Simulation summary

amorphous In-Ga oxide (In:Ga = 2:1), O atom (bonded to 4 In at 2.11 to 2.44 Å), defect-free, quenched sample 8 | LAK on r²SCAN geometries (remark: such values missed their lab check; a learned potential made the glass) | ¹⁷O quadrupolar coupling constant C_Q: 2.56 MHz
a single S adatom on W(110) | PBEsol (remark: the same calculation in r2SCAN+rVV10 missed its lab check on barriers) | hopping diffusion barrier E_hop along the lowest-barrier direction: 0.697 eV
Ga3≡N• dangling bond near the Al2SiO5/GaN(0001) interface, 1.1 Å into the GaN from interface 2, the N face, (000-1), of GaN against Al2SiO5, total charge +1, reaction: among the atoms of N-H + H on an anion, a step that breaks N-H and O-H and forms N-H and O-H | r2SCAN (remark: one path at one site in one model; a more direct path may be much lower; not checked against measurements) | activation energy of the reverse reaction: 1.74 eV
(CH3)3CNH2 on rhodium(111) with a Me-amd precoverage of 2.5 per nm², 1.57 nm² cell, Me-amd: N,N'-dimethylacetamidinate | r²SCAN+rVV10//rev-vdW-DF2 (remark: the same calculation in rev-vdW-DF2 missed its lab check on clean surfaces; the slab's lower magnetic state isn't used; the clean surface's cell may differ in width) | adsorption energy difference from the bare surface (positive if weaker): 0.31 eV